DFT results

HSE06@PBE run on GeSi3 [Pmn21], (100) surface, 3.9 Å film, hydrogen-capped finished: EA = 2.6 eV